{"formula": "hR24-WB3", "sg": "R-3m", "case": "C substituting for B, 1 in 24", "xc": "HSE06", "density of states within about 0.4 eV of the Fermi level [states/eV per atom]": 0.099}
{"formula": "Pt2GeSi2", "sg": "P-1, no. 2", "case": "neutral platinum vacancy (VPt) (9-fold site), 30 atoms per supercell", "xc": "r²SCAN", "density of states within about 0.4 eV of the Fermi level [states/eV per atom]": 0.322}
{"formula": "Ti2TaSiGe5", "sg": "C2, no. 5", "xc": "PBEsol", "density of states within about 0.4 eV of the Fermi level [states/eV per atom]": 0.339, "shear modulus (Hill average) [GPa]": 115.5, "Young's modulus (Hill average) [GPa]": 274.2, "highest zone-centre vibration of the computed cell [cm⁻¹]": 341.5, "energy of mixing from Ti2TaGe6 and Ti2TaSi6 in the C222 structure [meV/atom]": 6.944, "Poisson's ratio (Hill average)": 0.187}
{"formula": "Ti-Al compound Ti5Al11", "sg": "P4mm, no. 99", "case": "lead replacing aluminum (PbAl) (site 7 of 7), 1 out of 22", "xc": "HSE06", "density of states within about 0.4 eV of the Fermi level [states/eV per atom]": 0.317}
{"formula": "Cr2Pd9Sb", "sg": "P4/mmm", "case": "neutral Pd vacancy (site 2 of 4), 24-atom cell", "xc": "PBEsol", "density of states within about 0.4 eV of the Fermi level [states/eV per atom]": 0.941, "spin polarisation near the Fermi level [%]": 50.50, "net spin moment of the cell [μB]": 12.34, "largest spin moment on one atom [μB]": 3.066}
{"formula": "Ti", "sg": "P6/mmm, no. 191", "xc": "BEEF-vdW", "density of states within about 0.4 eV of the Fermi level [states/eV per atom]": 1.213}
{"formula": "Ta5W2VC8", "sg": "Cm", "case": "neutral W vacancy (site 1 of 2), 48-atom cell", "xc": "r2SCAN+D3(BJ)-ATM", "remark": "doubtful: the average over energy may be far from the value at the Fermi level itself, and can even change the other way", "density of states within about 0.4 eV of the Fermi level [states/eV per atom]": 0.324}
{"formula": "Ca-Sc-Pt compound CaSc2Pt3", "sg": "P4/mmm, no. 123", "case": "cadmium replacing calcium (CdCa), 1 out of 4", "xc": "r2SCAN+SOC", "density of states within about 0.4 eV of the Fermi level [states/eV per atom]": 0.458}
{"formula": "barium copper fluoride (BaCuF6)", "sg": "R-3m, no. 166", "xc": "LDA", "remark": "doubtful: the run may have ended in a false, metastable or unconverged electronic or spin state", "density of states within about 0.4 eV of the Fermi level [states/eV per atom]": 0.616, "largest spin moment on one atom [μB]": 0.000}
{"formula": "Pd-Ni compound Pd5Ni", "sg": "C2/m, no. 12", "xc": "HSE06", "density of states within about 0.4 eV of the Fermi level [states/eV per atom]": 0.525, "spin polarisation near the Fermi level [%]": -51.89, "largest spin moment on one atom [μB]": 1.565}
{"formula": "Ba2MgZn3Si4", "sg": "P-4m2", "case": "Pb substituting for Si (site 1 of 3), 12.5% Pb", "xc": "r²SCAN", "remark": "doubtful", "density of states within about 0.4 eV of the Fermi level [states/eV per atom]": 0.265}
{"formula": "Y-Ti-Rh compound YTi2Rh2", "sg": "I4/mmm, no. 139", "case": "neutral rhodium vacancy (VRh), 25 atoms per supercell", "xc": "HSE06", "density of states within about 0.4 eV of the Fermi level [states/eV per atom]": 0.793}
{"formula": "SrMg6Al2", "sg": "P4/mmm", "xc": "HSE06", "density of states within about 0.4 eV of the Fermi level [states/eV per atom]": 0.337}
{"formula": "lutetium platinum silicide (LuPt2Si2)", "sg": "P4/nmm, no. 129", "xc": "PBEsol", "density of states within about 0.4 eV of the Fermi level [states/eV per atom]": 0.439}
{"formula": "zirconium tantalum selenide (Zr3TaSe8)", "case": "2D slab", "xc": "HSE06", "density of states within about 0.4 eV of the Fermi level [states/eV per atom]": 0.275}
{"formula": "scandium hafnium nitride (Sc3Hf2N4)", "sg": "C2/m, no. 12", "case": "arsenic replacing nitrogen (AsN) (next to 3 Hf and 3 Sc), 1 out of 12", "xc": "optPBE-vdW", "density of states within about 0.4 eV of the Fermi level [states/eV per atom]": 0.346}